First-principles data

CsCl (110) surface (space group Pm-3m, no. 221), 11.2 Å film by HSE06@PBE -> calculated bandgap energy 5.71 eV; vs measured: bulk CsCl (CsCl type, Pm-3m): band gap 8.3 eV (mostly low-temperature values)
In$_2$AlAs$_2$Sb (space group Imm2, no. 44) by HSE06+D3(BJ) -> calculated bandgap energy 0.72 eV